DFT results

tetragonal intermetallic La2ScAu2 (P4/mbm, #127); DFT (r2SCAN) (remark: metallic, and in good metals electrons carry most of the heat); bulk over shear modulus 4.49; longitudinal sound speed 3.17 km/s; transverse sound speed 1.31 km/s; mean sound speed 1.49 km/s; Debye temperature 148 K; minimum lattice thermal conductivity 0.36 W/(m K)
tetragonal iridium palladium phosphide (IrPdP) (P4/nmm, #129); DFT (r2SCAN) (remark: metallic, and in good metals electrons carry most of the heat); bulk over shear modulus 2.95; longitudinal sound speed 4.69 km/s; transverse sound speed 2.26 km/s; mean sound speed 2.55 km/s; Debye temperature 308 K; minimum lattice thermal conductivity 0.85 W/(m K)
double perovskite Ba2MnWO6 (Fm-3m); r2SCAN+U; bulk over shear modulus 1.98; longitudinal sound speed 5.57 km/s; transverse sound speed 3.06 km/s; mean sound speed 3.42 km/s; Debye temperature 423 K; minimum lattice thermal conductivity 1.1 W/(m K)
VRuAu (P4/nmm); DFT (r2SCAN) (remark: metallic, and in good metals electrons carry most of the heat); bulk over shear modulus 2.85; longitudinal sound speed 4.70 km/s; transverse sound speed 2.30 km/s; mean sound speed 2.58 km/s; Debye temperature 313 K; minimum lattice thermal conductivity 0.86 W/(m K)
tetragonal intermetallic ScRu2Ga (P4/mmm, #123); DFT (r2SCAN) (remark: metallic, and in good metals electrons carry most of the heat); bulk over shear modulus 2.32; longitudinal sound speed 5.70 km/s; transverse sound speed 2.98 km/s; mean sound speed 3.34 km/s; Debye temperature 405 K; minimum lattice thermal conductivity 1.1 W/(m K)
monoclinic C5H10ErNO8 (P21, #4); r2SCAN+rVV10; bulk over shear modulus 2.60; longitudinal sound speed 4.78 km/s; transverse sound speed 2.41 km/s; mean sound speed 2.70 km/s; Debye temperature 390 K; minimum lattice thermal conductivity 1.3 W/(m K)
cubic calcium gold phosphide (Ca2AuP) (Fm-3m, #225); DFT (r2SCAN); bulk over shear modulus 1.77; longitudinal sound speed 4.28 km/s; transverse sound speed 2.43 km/s; mean sound speed 2.70 km/s; Debye temperature 285 K; minimum lattice thermal conductivity 0.64 W/(m K)
orthorhombic intermetallic Ni3Pd3Sn2 (Pmmm, #47); DFT (r2SCAN) (remark: metallic, and in good metals electrons carry most of the heat); bulk over shear modulus 2.54; longitudinal sound speed 5.00 km/s; transverse sound speed 2.54 km/s; mean sound speed 2.85 km/s; Debye temperature 349 K; minimum lattice thermal conductivity 0.95 W/(m K)
ScCu2Ga (P63/mmc); DFT (r2SCAN) (remark: metallic, and in good metals electrons carry most of the heat); bulk over shear modulus 1.96; longitudinal sound speed 5.41 km/s; transverse sound speed 2.98 km/s; mean sound speed 3.33 km/s; Debye temperature 401 K; minimum lattice thermal conductivity 1.0 W/(m K)
triclinic C18H15Cl6NO5 (P1, #1); r2SCAN+rVV10; bulk over shear modulus 2.18; longitudinal sound speed 3.42 km/s; transverse sound speed 1.82 km/s; mean sound speed 2.04 km/s; Debye temperature 270 K; minimum lattice thermal conductivity 0.78 W/(m K)
rhombohedral CaFeTi(PO4)3 (R3c, #161); r2SCAN+U; bulk over shear modulus 2.25; longitudinal sound speed 8.35 km/s; transverse sound speed 4.41 km/s; mean sound speed 4.93 km/s; Debye temperature 628 K; minimum lattice thermal conductivity 1.7 W/(m K)
rhombohedral intermetallic TiZn6 (R-3m, #166); DFT (r2SCAN) (remark: metallic, and in good metals electrons carry most of the heat); bulk over shear modulus 2.13; longitudinal sound speed 4.72 km/s; transverse sound speed 2.53 km/s; mean sound speed 2.83 km/s; Debye temperature 341 K; minimum lattice thermal conductivity 0.89 W/(m K)
orthorhombic intermetallic Sr2NiIr2 (Immm, #71); DFT (r2SCAN) (remark: metallic, and in good metals electrons carry most of the heat); bulk over shear modulus 2.35; longitudinal sound speed 3.97 km/s; transverse sound speed 2.07 km/s; mean sound speed 2.31 km/s; Debye temperature 246 K; minimum lattice thermal conductivity 0.58 W/(m K)
MnPt2Cu (I4/mmm); DFT (r2SCAN) (remark: metallic, and in good metals electrons carry most of the heat); bulk over shear modulus 2.46; longitudinal sound speed 4.46 km/s; transverse sound speed 2.29 km/s; mean sound speed 2.57 km/s; Debye temperature 316 K; minimum lattice thermal conductivity 0.86 W/(m K)
orthorhombic intermetallic TiV2Mo (Immm, #71); DFT (r2SCAN) (remark: metallic, and in good metals electrons carry most of the heat); bulk over shear modulus 2.61; longitudinal sound speed 5.99 km/s; transverse sound speed 3.01 km/s; mean sound speed 3.38 km/s; Debye temperature 410 K; minimum lattice thermal conductivity 1.1 W/(m K)
rhombohedral intermetallic Zr6RhIn (R-3, #148); DFT (r2SCAN) (remark: metallic, and in good metals electrons carry most of the heat); bulk over shear modulus 2.04; longitudinal sound speed 4.67 km/s; transverse sound speed 2.54 km/s; mean sound speed 2.84 km/s; Debye temperature 304 K; minimum lattice thermal conductivity 0.70 W/(m K)